Q: What does PBE0@PBE give for wurtzite AlP (P63mc)?
A: The calculated smallest direct gap is 3.887 eV.
Measurements on AlP (F-43m) find a smallest direct gap of 3.55 eV (300 K).